DFT results

Formula; Symmetry; Case; Method; Density of states within about 0.2 eV of the Fermi level [states/eV per atom]
Y3RhNi; P21/m; (110) surface, 13.7 Å film; r2SCAN; 0.794
nickel tungsten phosphide (NiWP2); P6_3/mmc; (10-10) surface plane, 8.6 Å film; r2SCAN+rVV10; 0.543
intermetallic Ti2NiAu; P4mm; (110) surface plane, 11.1 Å film; HSE06; 0.505
vanadium oxide (V2O3); C2/m; -; r2SCAN; 0.577